Simulation summary

formula & symmetry & case & method & result \\
\hline
trigonal Sn$_2$SSe$_3$ & #164 & +0.5% biaxial strain in the (0001) plane & PBE+D3 & m$_e$* 0.32 m_0 \\
CeCu₃GaAl & P2/m, no. 10 & -1.2% equibiaxial strain in (010) & DFT (LDA) & volume 15.0 Å^3/atom \\